When Dion–Jacobson RbLaTa<sub>2</sub>O<sub>7</sub> is calculated with DFT-r2SCAN, the average volume per atom is 15.3 Å^3/atom. We ran r²SCAN0 on Sr<sub>2</sub>Hf<sub>7</sub>O<sub>16</sub> [R-3] and found that its average volume per atom is 12.4 Å^3/atom. We ran r²SCAN+rVV10 on Ti<sub>2</sub>NbO<sub>6</sub> [P4<sub>2</sub>/mnm] and found that its average volume per atom is 10.9 Å^3/atom. We ran r²SCAN+rVV10 on InAsSe [C2/m] and found that its average volume per atom is 26.9 Å^3/atom.